DFT results

## bare (100) face of TiN, reaction [C6H3N3]H* + RuO4 → [C6H3N3]ORuO2(OH)* at a full inhibitor layer of benzotriazole (bound by benzotriazole → C6H4N3* + ½ H2; 5.0 per nm²), less one molecule per cell,, 1.78 nm² supercell, gas pressure 10 Pa
transition-state theory on rev-vdW-DF2//r2SCAN+rVV10 results
remark: not checked against measurements; the adsorbed precursor is ionized, so this holds only at about one per cell; with estimated vibrations
log10 of the site-normalized net reaction rate in s⁻¹ at 250 °C, with competing channels neglected: -4.2

## W(110)-(2×1)-O (0.5 ML, threefold hollow sites), tetrakis(dimethylamido)hafnium adsorbed on a full inhibitor layer of (dimethylamino)trimethylsilane (bound by SiMe3(NMe2) → SiC3H9* + C2H6N*; 1.2 per nm²), 1.70 nm² surface unit cell
transition-state theory on optB88-vdW//r2SCAN+rVV10 results
remark: not checked against measurements; with estimated vibrations
Arrhenius activation energy Ea,des for desorption of the intact molecule, T = 250 °C: 0.97 eV
decadic logarithm of the molecular desorption rate constant in s⁻¹ at 150 °C: 7.5
decadic logarithm of the molecular desorption rate constant in s⁻¹ at 250 °C: 9.8
decadic logarithm of the molecular desorption rate constant in s⁻¹ at 350 °C: 11.2

## a-HfO2 slab with 6.7 surface OH per nm², (cyclopentadienyl)tris(dimethylamido)zirconium adsorbed on a full inhibitor layer of (dimethylamino)trimethylsilane (bound by SiMe3(NMe2) + H* → SiC3H9* + C2H7N; 2.5 per nm²), less one molecule per cell,, 1.19 nm² surface unit cell
transition-state theory on rev-vdW-DF2//r2SCAN+rVV10 results
remark: not checked against measurements; one patch of a glass that a learned potential made; with estimated vibrations
Arrhenius activation energy Ea,des for desorption of the intact molecule, T = 250 °C: 0.88 eV
decadic logarithm of the molecular desorption rate constant in s⁻¹ at 150 °C: 8.6
decadic logarithm of the molecular desorption rate constant in s⁻¹ at 250 °C: 10.6
decadic logarithm of the molecular desorption rate constant in s⁻¹ at 350 °C: 11.9

## bare Ru(0001), reaction Ru(acac)3 → C15H20O6Ru* + H* (by C-H scission; Ru(acac)3 = tris(acetylacetonato)ruthenium) at a full inhibitor layer of bis(dimethylamino)dimethylsilane (bound by SiMe2(NMe2)2 → SiC6H17N2* + ½ H2; 1.9 per nm²), less one molecule per cell,, 1.57 nm² cell
optB88-vdW//r2SCAN+rVV10 results
remark: not checked against measurements; the top may be a constrained point on the way into the layer
apparent barrier (transition state vs. separated reactants): -0.60 eV
TS energy on the inhibited surface relative to that on the uninhibited surface, each at its best site: 2.11 eV

## a-SiO2 slab with 4.1 surface OH per nm², reaction [C7H5O2]* + Ru(tmm)(CO)3 → [C7H5O2]Ru(tmm)(CO)2* + CO (Ru(tmm)(CO)3 = tricarbonyl(trimethylenemethane)ruthenium) at a full inhibitor layer of benzoic acid (bound by PhCOOH + OH* → C7H5O2* + H2O; 3.4 per nm²), less one molecule per cell,, 1.45 nm² supercell, gas pressure 10 Pa
transition-state theory on optB88-vdW//r2SCAN+rVV10 results
remark: not checked against measurements; an unconfirmed saddle; one patch of a glass that a learned potential made; the slab has a lower form; with estimated vibrations
log10 of the site-normalized net reaction rate in s⁻¹ at 150 °C, with competing channels neglected: -7.9
log10 of the site-normalized net reaction rate in s⁻¹ at 250 °C, with competing channels neglected: -6.3
log10 of the site-normalized net reaction rate in s⁻¹ at 350 °C, with competing channels neglected: -5.2

## hydroxylated monoclinic ZrO2(-111), with 4.5 bridging OH per nm², carrying the product of Mo(PhEt)2 → Mo(PhEt)* + PhEt, reaction Mo(PhEt)* + H2 → Mo(H2)* + PhEt (with the co-reactant's H-H bond parted), 1.33 nm² surface unit cell
optB88-vdW//r2SCAN+rVV10 results
remark: not checked against measurements; a lower path may exist; a spin crossing wasn't calculated; the precursor's own reaction is doubtful; the products lie above the transition state; the saddle covers only an earlier part of the step
apparent barrier (transition state vs. separated reactants): 0.08 eV

## bare (110) face of NiAl, tricarbonyl(trimethylenemethane)ruthenium adsorbed, 0.92 nm² surface unit cell
transition-state theory on r2SCAN+rVV10 results
remark: not checked against measurements; the adsorbed molecule has a nearly broken bond
Arrhenius activation energy Ea,des for desorption of the intact molecule, T = 250 °C: 1.72 eV
lg(A/s⁻¹) for desorption of the undissociated molecule, T = 250 °C: 19.4
decadic logarithm of the molecular desorption rate constant in s⁻¹ at 150 °C: -1.1
decadic logarithm of the molecular desorption rate constant in s⁻¹ at 250 °C: 2.9
decadic logarithm of the molecular desorption rate constant in s⁻¹ at 350 °C: 5.5
decadic logarithm of the molecular desorption rate constant in s⁻¹ at 450 °C: 7.4

## bare Cu(111) surface, reaction [C2H3O2]* + HfCp2Me2 → Me* + [C2H3O2]Hf(C5H5)2Me* (HfCp2Me2 = bis(cyclopentadienyl)dimethylhafnium) at a full inhibitor layer of acetic acid (bound by AcOH → C2H3O2* + ½ H2; 6.7 per nm²), less one molecule per cell,, 1.48 nm² supercell, gas pressure 10 Pa
transition-state theory on rev-vdW-DF2//r2SCAN+rVV10 results
remark: not checked against measurements; from a constrained structure, not a true saddle; the product can fall back, so it assumes a further step that takes 1 s; with estimated vibrations
log10 of the site-normalized net reaction rate in s⁻¹ at 150 °C, with competing channels neglected: -6.2
log10 of the site-normalized net reaction rate in s⁻¹ at 250 °C, with competing channels neglected: -5.4
log10 of the site-normalized net reaction rate in s⁻¹ at 350 °C, with competing channels neglected: -5.4

## Si(100)-(2×1), with one OH and one H on each dimer, and every OH on the same side of the row, reaction O-H* + RuCp2 → O-Ru(C5H5)* + CpH (RuCp2 = bis(cyclopentadienyl)ruthenium), 1.18 nm² cell, gas at 10 Pa
transition-state theory on rev-vdW-DF2//r2SCAN+rVV10 results
remark: this method missed its lab check on sticking probabilities; with estimated vibrations
Arrhenius activation energy at 250 °C, relative to the adsorbed state: 1.97 eV
log10 of the surface reaction rate constant relative to the adsorbed state, k in s⁻¹, T = 250 °C: -6.6
log10 of the rate constant of the reverse reaction in s⁻¹ at 250 °C: 4.7
log10 of the reaction probability per surface collision at 250 °C: -16.9

## bare (100) face of TiC, reaction Ru(tmm)(CO)3 → Ru(tmm)(CO)2* + CO* (Ru(tmm)(CO)3 = tricarbonyl(trimethylenemethane)ruthenium), 1.21 nm² surface unit cell
optB88-vdW//r2SCAN+rVV10 results
remark: not checked against measurements
reaction energy before product desorption, relative to the separated reactants, with the surface annealed: -1.11 eV

## bare Co(0001) surface, reaction C4H9S* + H2 → BuSH + H* at a full inhibitor layer of butanethiol (bound by BuSH → C4H9S* + ½ H2; 6.1 per nm²), 1.47 nm² surface unit cell
optB88-vdW//r2SCAN+rVV10 results
remark: r2SCAN+rVV10 missed its lab check on layers' densities and losses; a higher saddle may lie on the way; a lower path may exist; the saddle may be that of another motion
apparent barrier (transition state vs. separated reactants): 1.10 eV
maximum barrier from a local minimum on the reaction path: 0.67 eV